Simulation summary

compound  method  remark  formation energy when neutral (from F2 gas) [eV]
F adatom on freestanding monolayer 2H-MoS2 under 2% biaxial tensile strain  r²SCAN+rVV10  not checked against measurements  -0.56